## Ti2PbBaO6 (space group Amm2)
AM05 results
energy of formation: -2.84 eV per atom

## Pb2SnTiO6 (space group P4/mmm)
HSEsol results
calculated smallest direct gap: 3.296 eV

## ZrTi2N3 (space group P-3m1), +1.5% biaxial strain in the (0001) plane
GGA-PBEsol results
lattice constant a: 3.109 Å
lattice constant c: 7.403 Å
density: 6.136 g/cm³
mean distance to the nearest neighbour: 2.162 Å
shortest distance from Zr to its first shell of neighbours: 2.245 Å
longest distance from Zr to its first shell of neighbours: 2.245 Å

## RuOS (space group Pmn2_1), (001)-plane biaxial strain: +1.6%
GGA-PBE results
energy relative to the unstrained cell: 6.636 meV/atom
mean in-plane stress, positive in tension: 5.332 GPa

## ordered Ge0.25Si0.75O2 (space group P2/m)
GGA-PBE results
mean electron mass: 0.44 electron masses

## Al4P2BiSb (space group Pmm2)
PBE0 results
calculated smallest direct gap: 1.565 eV

## ZrGe2O6 (space group C222)
PET-OMat-S (machine-learned potential) results
lowest optical phonon at the zone centre (negative if imaginary): -91.94 cm⁻¹

## ReW3 (space group Pm-3n), (001)-plane biaxial strain: -3%
SevenNet-l3i5 (machine-learned potential) results
volume: 15.5 Å³ per atom

## ordered CdTe0.75Se0.25 (space group Pm-3m)
GGA-PBEsol results
volume: 26.0 Å³ per atom

## YScTaNbO8 (space group P2)
HSEsol results
calculated band gap: 5.18 eV

## InVSe4 (space group P21/c), -1% uniaxial strain along [010]
GGA-PBEsol results
longest distance from Se to its first shell of neighbours: 2.892 Å
mean transverse strain: 0.250 %

## B2 CoSi
r²SCAN results
density of states within about 0.2 eV of the Fermi level: 0.510 states/eV per atom
mean Fermi velocity: 2.794 10⁵ m/s
spin polarisation near the Fermi level: -64.09 %
largest spin moment on one atom: 0.957 μB

## ordered Sn0.5Ge0.25Si0.25 (space group Cm)
GGA-PBE results
lattice constant a: 22.41 Å
lattice constant b: 4.324 Å
lattice constant c: 7.111 Å
density: 4.888 g/cm³
mean distance to the nearest neighbour: 2.553 Å
β of the conventional cell: 90.01 °

## AlNbTiC (space group P-3m1), -1.5% uniaxial deformation along [0001]
GGA-PBEsol results
volume: 13.8 Å³ per atom

## Co3Zn2 (space group R-3m), spins ferromagnetic
GGA-PBE results
net moment: 0.88 μB per atom

## ordered In0.5Al1.5O3 (space group R3)
vdW-DF results
mean electron mass: 0.35 electron masses

## NbTaLi2Se6 (space group R3)
SevenNet-0 (machine-learned potential) results
lowest optical phonon at the zone centre (negative if imaginary): 50.00 cm⁻¹

## SrCeO3 (space group P3m1), +1.6% biaxial strain in the (0001) plane
GGA-PBE results
strain normal to the (0001) plane: -1.699 %

## SnS2, sheet
HSEsol results
electron affinity: 4.98 eV

## PbCa3S (space group Pm-3m), under an applied pressure of 1 GPa
rSCAN results
remark: doubtful: differences from other cells or methods may come from unequal k-meshes, smearings or other settings
bulk modulus: 44 GPa

## CdCl2-type CoCl2 (space group R-3m), -2.25% biaxial strain in the (0001) plane
rev-vdW-DF2 results
net moment: 1.00 μB per atom

## AlGaIn2As4 (space group Pm), (001)-plane biaxial strain: +1%
GGA-PBE results
lattice constant a: 7.004 Å
lattice constant b: 4.250 Å
lattice constant c: 7.223 Å
density: 4.835 g/cm³
mean distance to the nearest neighbour: 2.549 Å
shortest distance from Ga to its first shell of neighbours: 2.521 Å

## GaAl2BN4 (space group Pm)
LAK results
mean electron mass: 0.34 electron masses

## Al4NbTi (space group Amm2)
LDA results
remark: doubtful: it includes the strain energy of another functional's geometry
energy of formation: -0.33 eV per atom

## Cs2GeCl6 (space group Fm-3m)
GGA-PBEsol results
lowest optical phonon at the zone centre (negative if imaginary): 50.05 cm⁻¹
mean electronic relative permittivity: 2.997
long-wavelength refractive index (mean over directions): 1.731
birefringence (extraordinary less ordinary index): 0.000
observed: refractive index 1.68 (I1_1, at 589 nm)

## Ga2SrBaAs2 (space group Pm)
GGA-PBE results
remark: doubtful: the gap is so narrow that the bands may be crossed or inverted
calculated band gap: 0.14 eV

## NiAs-type SnPt (space group P6_3/mmc)
GGA-PBEsol results
density of states within about 0.2 eV of the Fermi level: 0.367 states/eV per atom
mean Fermi velocity: 9.878 10⁵ m/s

## NbTi2N2 (space group R3m)
GGA-PBE results
density: 6.174 g/cm³
mean distance to the nearest neighbour: 2.127 Å
lattice constant a: 3.034 Å
lattice constant c: 21.93 Å
mean distance from the Ti site to its first shell of neighbours: 2.126 Å

## ScInN2 (space group P4/mmm)
GGA-PBE results
calculated band gap: 0.39 eV

## W2MoSi6 (space group C222)
HSE results
calculated band gap: 0.36 eV

## RuNiCu2 (space group Cm), +2% biaxial strain in the (100) plane
GGA-PBE results
lattice constant a: 9.357 Å
lattice constant b: 2.586 Å
lattice constant c: 4.674 Å
density: 9.457 g/cm³
mean distance to the nearest neighbour: 2.522 Å
shortest distance from Ni to its first shell of neighbours: 2.529 Å

## AgRbF3 (space group I4/mcm)
optB88-vdW results
density of states within about 0.2 eV of the Fermi level: 0.229 states/eV per atom